Simulation summary

Formula & Case & Functional & Remark & Result \\
\hline
Rh (fcc) sigma-3 (112)[1-10] symmetric tilt grain boundary containing Pt & one impurity atom per 0.71 nm² & DFT (r2SCAN) & only its sign was checked against measurements & change in ideal work of separation per segregant atom, Rice-Wang thermodynamic model, segregant at its most favourable site on either fracture surface (negative if embrittling) -0.27 eV; areal change in separation energy caused by the solute, for the most favorable site on either fracture surface -0.06 J m⁻² \\
Ia-3 In2O3 containing 1.9×10²¹ P atoms/cm³ in place of 6.25% of the In atoms & periodically repeated neutral dopants, site with 6 O neighbors and point symmetry 2, r2SCAN lattice constants of the pristine host, no SOC & DFT (r2SCAN) & the same calculation in HSE06 missed its lab check; the host is distorted throughout the cell & Burstein–Moss shift of the undoped host at the same electron concentration in the rigid-band approximation 2.334 eV; optical effective mass m*_opt from rigidly filling the undoped host's conduction band with as many electrons 0.732 m0; unscreened plasma energy of the undoped host in the rigid-band approximation at the same electron concentration 2.68 eV \\
a Ga vacancy with added H near the interface of amorphous HfO2 on amorphous InGaZnO4 & 1.0 Å into the amorphous InGaZnO4 from interface 1 & HISS & one site in one model; includes a wider rearrangement of the stack; an unsure charge correction; its depth differs with its charge; the same calculation in HSE06 missed its lab check & (+3/+1) charge transition level above the VBM of amorphous InGaZnO4 1.74 eV; (+1/0) charge transition level above the VBM of amorphous InGaZnO4 2.49 eV \\
dried non-crystalline SiO2 with strained, surface-exposed Si and free OH at an areal density of 1.4 nm⁻² & C atom (bonded to 3 H and C; one of 4 alike) of intact adsorbed Zr(NEtMe)4, areal coverage of 0.69 per square nanometer & r²SCAN on r²SCAN+rVV10 geometries & one small patch, and a learned potential made the glass; the surface is metastable, as it has a lower form; at best metastable, as a reacted form is lower & atoms-in-molecules (AIM) charge on C in the ground state 0.00 e; final-state partial charge on C from Bader analysis, including the charge of the core hole -1.12 e; screening electrons gained by the adsorbate with the core hole (Bader count, which overstates charge transfer) 0.07; range of initial-state C 1s core-level shifts among like atoms (max − min) 0.25 eV \\
amorphous TiO2 & reaction Ti-O + H2S → Ti-SH + H-O of one molecule with one Ti-O bond, at one 2.17 Å bond picked as typical, with the attacked Ti bonded to 6 O, and the leaving O to 3 Ti at angles of 102° and 112° to the bond, at the transition state & r²SCAN+rVV10 & a learned potential made the glass; other bonds change too; the attacked bond doesn't fully break & partial charge of the attacked titanium from Bader analysis 2.24 e; Bader charge of the leaving oxygen -1.20 e; Bader charge of the sulfur from the molecule -0.33 e; net Bader charge on the transferring H 0.36 e \\
adsorbate-free rutile-type GeO2(110) & ordered monolayer of the carboxylic acid C9H18O2 (R-COOH → RCOO* + H*, R = octyl, H* on a surface anion) & BEEF-vdW on rev-vdW-DF2 geometries & not checked against measurements; sensitive to the slab's thickness; a small difference, which magnifies errors & reaction energy per additional molecule as coverage goes from 2.80 to 3.74 nm⁻² (negative if favourable) -2.0 eV \\
α-Al2O3(0001) covered by 15.3 bridging OH groups per nm² & recoil ejection of Al from the surface, kick along the outward normal to the Al atom, which has 6 Al-O bonds to the surface and lies 1.76 Å below the highest atom, 1.37 nm² cell at 0 K, one trajectory after a recoil of 8.111 eV, the departing fragment being the kicked atoms with any ligands that hung on them, less any that have broken away & r²SCAN molecular dynamics & may be off, as the trajectory didn't conserve energy well & rise of the departing fragment at a time of 7.47 fs 0.53 Å; rise of the departing fragment at a time of 17.02 fs 1.03 Å; rise of the departing fragment at a time of 30.7 fs 1.52 Å; rise of the departing fragment at a time of 54.94 fs 2.02 Å; rise of the departing fragment at a time of 96.93 fs 2.50 Å; rise of the departing fragment at a time of 127.67 fs 3.01 Å \\
(010) β-Ga2O3 hydroxylated to 5.8 bridging and 5.8 terminal OH/nm² & O atom (in C2H6GaO3; bonded to 2 O; accepting an H bond from O) of the adsorbed product of the step O-GaMe2* + O3 → O-GaMe(OOOMe)* (earlier: GaMe3 binds at O-H and loses Me as CH4), areal coverage of 0.73 per square nanometer & r²SCAN ΔSCF on r²SCAN+rVV10 geometries & not checked against measurements; the product may have lower forms & initial-state part of the O 1s shift (relative to O bonded to 2 O in gaseous O3) -4.74 eV \\